DFT results

SrMoF5 (C2/c) by r2SCAN+U -> net moment 0.00 μB/atom
CrSn2F6 (P-1) by r2SCAN+U+rVV10 -> net moment 0.00 μB/atom
FeGaF6 (R-3) by r2SCAN+U -> net moment 0.00 μB/atom
La2NiPdO6 (R-3) by r2SCAN+U -> net moment 0.00 μB/atom
GaCrTeO6 (P42nm) by r2SCAN+U -> net moment 0.00 μB/atom
Ba2Cu(BO3)2 (C2/m) by r²SCAN -> net moment 0.00 μB/atom
BiMnO4 (I41/amd) by r2SCAN+U -> net moment 0.33 μB/atom
NaGdO2 (I41/amd) by r²SCAN -> net moment 0.00 μB/atom